Simulation summary

- Pd3In in Pm-3m, Co substituting for In, 1 in 8: DFT-PBEsol (remark: doubtful: a missing or small moment may come from starting with too little spin, or none) mean density of states in a window of roughly ±0.4 eV centred on E<sub>F</sub> 0.914 states/eV per atom
- tetragonal Y<sub>2</sub>ScZn in P4mm, tetragonal: PET-OMAD-S (machine-learned potential) (remark: without LO-TO splitting) highest Γ-point phonon frequency 177 cm-1
- BaSr5O6 in C2/m, (010) surface, 11.0 Å film: hybrid DFT (HSE06) γ<sub>surf</sub> 1.26 J/m^2
- hexagonal Ti<sub>6</sub>CoS<sub>2</sub> in P-62m, hexagonal, (10-10) facet, 11.6 Å film: PBEsol+DMFT maximum PM-phase persistent d-shell moment 0.576 Bohr magnetons, maximum equal-time d-shell moment 1.728 Bohr magnetons, quasiparticle mass renormalisation 1.392
- hexagonal Si<sub>5</sub>C in P-6m2, hexagonal, oxygen at the carbon position (OC), 16.7% O: DFT-PBEsol mean density of states in a window of roughly ±0.4 eV centred on E<sub>F</sub> 0.163 states/eV per atom
- orthorhombic MoRh<sub>2</sub> in Pnma, orthorhombic, (001) facet, 16.4 Å film: DFT-PBEsol mean density of states in a window of roughly ±0.2 eV centred on E<sub>F</sub> 0.706 states/eV per atom
- orthorhombic ScIn<sub>3</sub>GaN<sub>5</sub> in Imm2, orthorhombic, (100) facet, 6.9 Å film: hybrid DFT (HSE06) (remark: doubtful: it includes the strain energy of another functional's geometry) γ<sub>surf</sub> 1.42 J/m^2
- monoclinic Hf<sub>3</sub>Zr<sub>2</sub>S<sub>5</sub>Se<sub>5</sub> in Cm, monoclinic: r2SCAN+D3(BJ) unit cell dimension a 13.71 Å, lattice parameter b 3.700 Å, unit-cell parameter c 14.15 Å, ρ<sub>calc</sub> 5.896 g/cm³, average nearest-neighbor distance 2.579 Å, conventional unit-cell parameter β 92.63 degrees
- rhombohedral BaSrF<sub>2</sub> in R-3m, rhombohedral: r2SCAN-L mean density of states in a window of roughly ±0.2 eV centred on E<sub>F</sub> 0.277 states/eV per atom, mean Fermi speed 2.797 10⁵ m/s
- tetragonal MnRh<sub>3</sub>Al<sub>4</sub> in P4/mmm, tetragonal: DFT-PBEsol unit cell dimension a 2.947 Å, unit-cell parameter c 11.91 Å, ρ<sub>calc</sub> 7.574 g/cm³, average nearest-neighbor distance 2.550 Å, average distance d<sub>avg</sub> from Rh to the 8 nearest atoms 2.570 Å
- trigonal Ti<sub>6</sub>Bi<sub>2</sub>As in P31m, trigonal: DFT (r2SCAN) unit cell dimension a 7.269 Å, unit-cell parameter c 3.677 Å
- monoclinic Pt<sub>5</sub>Ni<sub>4</sub> in C2/m, monoclinic, (001) facet, 7.6 Å film: MEAM (force field) γ<sub>surf</sub> 1.84 J/m^2